compound; case; theory; remark; isotropic hyperfine parameter a for ²⁷Al [MHz]; ²⁷Al anisotropic hyperfine constant b (A∥ = a + 2b) [MHz]
2H-aluminium nitride; defect pair of a magnesium substitutional on aluminum and a lithium substitutional on aluminum, charge -1, spin 1, about Cs symmetry, nucleus: Al with 4 N at 1.84 to 1.90 Å, 3.87 Å from the atom with the most spin, mean of 2 alike; HSE; the isotropic part lacks core polarization; -13.3; 0.58